DFT results

Ca2LaFeO6 (R-3), neutral O vacancy, 40-atom cell / r²SCAN (remark: not the ground state) / maximum change in position of a host atom 0.639 angstrom